Computed values

Formula, System, Method, Remark, Vibrational zero-point energy of the vapour relative to the solid [kJ mol⁻¹]
Ga(CH5N)H3 in the solid state (where CH5N has the SMILES string CN), "molecular solid, space group: C2/c, formula units per primitive cell: 4", rev-vdW-DF2, this method missed its lab check on differences between like compounds, -4.6
Ti(NO3)4(s), "molecular solid, space group: P21/c, formula units per primitive cell: 4", rev-vdW-DF2, this method missed its lab check on differences between like compounds, -3.4